Calculated properties

Task: estimate the r²SCAN+rVV10 result for PdO2 (P-3m1) (temperature: 300).
Answer: lattice thermal conductivity along the most conductive direction at 300 K (dispersion-corrected r2SCAN) 316.5 W/(m K), lattice thermal conductivity anisotropy κ_max/κ_min at 300 K (dispersion-corrected r2SCAN) 49.8, r2SCAN-BTE orientationally averaged lattice thermal conductivity at 300 K in the isotopically pure limit 263.28 W/(m K), r2SCAN+vdW average phonon linewidth-to-frequency ratio at 300 K 0.2 %, r2SCAN BTE 4ph share of heat-carrying phonon scattering at T = 300 K 4 % and phonon MFP at 50% of cumulative κ_L at 300 K from the Boltzmann transport equation with r2SCAN 217.9 nm

Task: estimate the r²SCAN+D4 result for GeI2La2 (R-3m) (temperature: 300).
Answer: lattice thermal conductivity along the most conductive direction at 300 K (dispersion-corrected r2SCAN) 4.6 W/(m K), 300 K lattice thermal conductivity (LTC) in the lowest-κ direction from r2SCAN Boltzmann transport calculations 0.58 W/(m K), lattice thermal conductivity anisotropy κ_max/κ_min at 300 K (dispersion-corrected r2SCAN) 7.9, r2SCAN-BTE orientationally averaged lattice thermal conductivity at 300 K in the isotopically pure limit 3.28 W/(m K), mean relative spectral width of the phonon modes at 300 K from Boltzmann transport theory at the r²SCAN level 1.3 % and phonon MFP at 50% of cumulative κ_L at 300 K from the Boltzmann transport equation with r2SCAN 38.7 nm

Task: estimate the r²SCAN+rVV10 result for vanadium pentoxide (P21/m) (temperature: 300).
Answer: lattice thermal conductivity along the most conductive direction at 300 K (dispersion-corrected r2SCAN) 6.2 W/(m K), r2SCAN-BTE orientationally averaged lattice thermal conductivity at 300 K in the isotopically pure limit 3.16 W/(m K), r2SCAN+vdW average phonon linewidth-to-frequency ratio at 300 K 3.4 %, ratio of coherence conductivity κ_c to total lattice thermal conductivity κ_L at 300 K (BTE with the r2SCAN functional) 12 %, r2SCAN BTE 4ph share of heat-carrying phonon scattering at T = 300 K 21 % and phonon MFP at 50% of cumulative κ_L at 300 K from the Boltzmann transport equation with r2SCAN 4.5 nm

Task: estimate the r²SCAN+rVV10 result for palladium phosphide sulfide (Pbcn) (temperature: 300).
Answer: lattice thermal conductivity along the most conductive direction at 300 K (dispersion-corrected r2SCAN) 33.4 W/(m K), r2SCAN-BTE orientationally averaged lattice thermal conductivity at 300 K in the isotopically pure limit 22.84 W/(m K), r2SCAN BTE 4ph share of heat-carrying phonon scattering at T = 300 K 6 % and phonon MFP at 50% of cumulative κ_L at 300 K from the Boltzmann transport equation with r2SCAN 172.5 nm

Task: estimate the r²SCAN+rVV10 result for TaOI2 (C2/m) (temperature: 300).
Answer: lattice thermal conductivity along the most conductive direction at 300 K (dispersion-corrected r2SCAN) 24.7 W/(m K), r2SCAN-BTE orientationally averaged lattice thermal conductivity at 300 K in the isotopically pure limit 12.67 W/(m K), r2SCAN BTE 4ph share of heat-carrying phonon scattering at T = 300 K 10 % and phonon MFP at 50% of cumulative κ_L at 300 K from the Boltzmann transport equation with r2SCAN 40.1 nm

Q: What does r²SCAN+D4 give for hafnium disulfide (R-3m) (temperature: 300)?
A: The lattice thermal conductivity along the most conductive direction at 300 K (dispersion-corrected r2SCAN) is 17.9 W/(m K), the 300 K lattice thermal conductivity (LTC) in the lowest-κ direction from r2SCAN Boltzmann transport calculations is 1.51 W/(m K), the lattice thermal conductivity anisotropy κ_max/κ_min at 300 K (dispersion-corrected r2SCAN) is 11.9, the r2SCAN-BTE orientationally averaged lattice thermal conductivity at 300 K in the isotopically pure limit is 12.50 W/(m K), the mean relative spectral width of the phonon modes at 300 K from Boltzmann transport theory at the r²SCAN level is 3.3 % and the phonon MFP at 50% of cumulative κ_L at 300 K from the Boltzmann transport equation with r2SCAN is 76.4 nm.

Task: estimate the r²SCAN+D4 result for PtHfSe2S2 (R-3m) (temperature: 300).
Answer: lattice thermal conductivity along the most conductive direction at 300 K (dispersion-corrected r2SCAN) 35.0 W/(m K), 300 K lattice thermal conductivity (LTC) in the lowest-κ direction from r2SCAN Boltzmann transport calculations 0.73 W/(m K), lattice thermal conductivity anisotropy κ_max/κ_min at 300 K (dispersion-corrected r2SCAN) 47.8, r2SCAN-BTE orientationally averaged lattice thermal conductivity at 300 K in the isotopically pure limit 24.68 W/(m K), r2SCAN+vdW average phonon linewidth-to-frequency ratio at 300 K 1.6 % and ratio of coherence conductivity κ_c to total lattice thermal conductivity κ_L at 300 K (BTE with the r2SCAN functional) 0.0 %

Task: estimate the r²SCAN+rVV10 result for MgAl2As2Se2S2 (P-3m1) (temperature: 300).
Answer: lattice thermal conductivity along the most conductive direction at 300 K (dispersion-corrected r2SCAN) 25.5 W/(m K), r2SCAN-BTE orientationally averaged lattice thermal conductivity at 300 K in the isotopically pure limit 18.27 W/(m K), r2SCAN BTE 4ph share of heat-carrying phonon scattering at T = 300 K 9 %, phonon MFP at 50% of cumulative κ_L at 300 K from the Boltzmann transport equation with r2SCAN 69.5 nm, κ_lat along the a axis at 300 K from the phonon Boltzmann equation in r2SCAN 25.54 W/(m K) and lattice contribution to the thermal conductivity along b at 300 K (Boltzmann transport, r2SCAN meta-GGA) 25.54 W/(m K)